First-principles data

[optB86b-vdW] Nb2AlLiSe4Cl3 (R3, No. 146), anion: Cl: hydrolysis reaction energy ΔE for HCl generation = -1.59 eV per H₂O